{"compound": "rhombohedral FeBiO3", "system": "biaxially strained by -3% in the (0001) plane", "expt.": "unstrained FeBiO3 (rhombohedral R3c): highest zone-centre phonon 525 cm⁻¹ (bulk sample, E mode, Raman spectroscopy)", "method": "HSE06", "remark": "without LO-TO splitting", "highest phonon wavenumber at q = 0 (without LO–TO splitting) [cm^-1]": 713}
{"compound": "In2Ga2AlP5", "space_group": "Imm2", "method": "PET-OMAD-S (machine-learned potential)", "Debye temperature (elastic) [K]": 349.5}
{"compound": "TaRb2FrO4", "space_group": "I-42m", "system": "biaxially strained by +1% in the (001) plane", "method": "r2SCAN", "volume per atom [Å3/atom]": 24.1}
{"compound": "Al3Co2Fe4Si3", "space_group": "Imm2", "method": "MACE-MPA-0 (machine-learned potential)", "isotropic shear modulus μ (Hill approximation) [GPa]": 134.4, "Young's modulus (Voigt–Reuss–Hill average) [GPa]": 342.8, "maximum zone-centre phonon frequency ω_max of the modelled cell [cm^-1]": 390.2, "mixing energy relative to Co2AlSi and Fe2AlSi in the Fm-3m structure [meV per atom]": -23.51, "VRH Poisson's ratio": 0.276, "polycrystalline P-wave velocity [km s⁻¹]": 8.172}
{"compound": "Ge4CuSSe4", "space_group": "R3m", "method": "HSE06", "volume per atom [Å3/atom]": 22.7}
{"compound": "ordered Ba2MgSb1.5As0.5", "space_group": "Cm", "method": "r2SCAN", "remark": "without LO-TO splitting", "highest phonon wavenumber at q = 0 (without LO–TO splitting) [cm^-1]": 238}
{"compound": "P2O2Se", "space_group": "I4/mmm", "method": "PBEsol", "volume per atom [Å3/atom]": 12.2}
{"compound": "Sb2O2S", "space_group": "P2_1/m", "method": "r2SCAN+D3(BJ)", "a-axis lattice constant [Å]": 5.672, "length of lattice vector b [Å]": 3.468, "c-axis length [Å]": 11.00, "ρ [g/cm^3]": 4.804, "average distance from each atom to its closest neighbor [Å]": 2.092, "angle β between the conventional lattice vectors a and c [degrees]": 100.8}